* Na2PtI6 in R3: r2SCAN+rVV10 volume 35 Å³ per atom
* Ra2BiO3I in P4/nmm: HSE calculated band gap 2.0 eV
* MnNi2Pd in P4/mmm: r2SCAN+rVV10 largest atomic moment 3.77 μB, magnetisation 1.29 T, size of the spin polarisation at Fermi level 39 %, lead of parallel spins over the best other order 111 meV per magnetic atom
* BeTi2O2(AsO4)2 in Fdd2: r²SCAN energy of formation -2.3 eV per atom